Calculated properties

C6N6S3 in P2_1; DFT (LDA); hole effective mass (harmonic mean over directions) 3.124 m_e
Co7Ag in P-6m2; DFT-HSE06 (remark: doubtful: the cell isn't fully relaxed); formation energy per atom 0.06 eV per atom
Al2In2P3Sb in R3m, -3% biaxial strain in the (11-20) plane; DFT-PBEsol; atomic volume 23.9 Å³/atom
CdLi2GeTe4 in I-42m; DFT (LDA) (remark: doubtful); electron band mass 0.12 m_e